Calculated properties

calcium metagermanate perovskite (Pnma), (100) biaxial strain, ε = -0.75% | DFT (PBEsol) | εs 18.2 [expt.: CaGeO3 (perovskite, Pnma): static permittivity 25 (approximate, decompressed high-pressure phase, infrared reflectivity)]
LiAlSiO4 (I-4) | DFT (PBEsol) | εs 5.5 [expt.: LiAlSiO4 (β-eucryptite): static permittivity 5.5 (ceramic, 99% dense, sintered with 3% Li2O-GeO2 glass)]
Lu2S2Se (Immm) | DFT (PBEsol) | εs 15.3
Th4N4ClF3 (Cm) | DFT (r2SCAN) | εs 14.9
Hf2ZrSe4S2 (Cm) | DFT (r2SCAN) (remark: doubtful) | εs 34.5
SrLa2Te2F4 (I4/mmm) | DFT (r2SCAN) (remark: doubtful) | εs 15.5
Mg2Cd2S3Se (Cm) | DFT (PBEsol) | εs 8.2
SiGe2S6 (Fdd2) | DFT (r2SCAN) | εs 6.0